With GGA-PBEsol, we obtain for the (0 1 0) YPdGa₂ surface in Cmcm, #63 (15.0 Å slab) a calculated VBM–CBM gap of 0.0 eV.
With HSE12s, we obtain for Au₂Ag₃ in C2/m, #12 a calculated VBM–CBM gap of 0.0 eV.
Calculations on the (112̄0) La₆Co₂Pd surface in P3̄1m, #162 (7.0 Å slab) with HSE12s yield a calculated VBM–CBM gap of 0.0 eV.
With HSE, we obtain for the (1 0 0) HfTaN surface in P4/nmm, #129 (6.5 Å slab) a calculated VBM–CBM gap of 0.0 eV.
With HSE, we obtain for the (0 0 1) alpha-AgVO₃ surface in C2/c, #15 (5.3 Å slab) a calculated VBM–CBM gap of 3.2 eV.
Calculations on the (1 0 0) K₄H₃F surface in I4/mmm, #139 (5.5 Å slab) with HSE yield a calculated VBM–CBM gap of 3.9 eV.
With r²SCAN, we obtain for a film with its surfaces parallel to the (112̄0) planes of Ge₃C (~7 Å slab cut parallel to the {110} planes of the cubic parent structure) a calculated VBM–CBM gap of 0.0 eV.
With GGA-PBEsol, we obtain for a film with its surfaces parallel to the (101̄0) planes of Hf₂Ni₄ZnGa (≈10 Å thick, Ni → Co substitution at the outermost Ni sites) a calculated VBM–CBM gap of 0.0 eV.